Q: What does r²SCAN give for WMoO₆ in No. 123 (remark: doubtful: it includes the strain energy of another functional's geometry)?
A: The E_f is -2.14 eV atom⁻¹.

Q: What does r²SCAN give for Sr₃HfTi₂O₉ in No. 123 (-0.8% isotropic strain within the (110) plane)?
A: The V/N is 12.5 A^3/atom.

Task: estimate the GGA-PBEsol result for SnGe₃Si₁₂ in No. 8 (+1.6% isotropic strain within the (100) plane).
Answer: calculated min. direct gap 0.294 eV

Task: estimate the PET-OMat-S+D3(BJ) (machine-learned potential) result for Cd₃SeTe₂ in No. 156 (cell parameters taken from Hg₃SeTe₂).
Answer: GH 13.22 GPa, Young's modulus (Voigt–Reuss–Hill average) 35.58 GPa, elastic tensor component C11 60.49 GPa, elastic tensor component C12 29.67 GPa, elastic tensor component C13 25.19 GPa and elastic tensor component C33 64.72 GPa